Calculated properties

SiGe:Ga (8% Ge, N_Ga = 10^20.11 cm⁻³, T_growth = 900 °C) by r2SCAN (remark: in holes, at the solubility limit) → log10 of the doping limit in cm⁻³ 20.21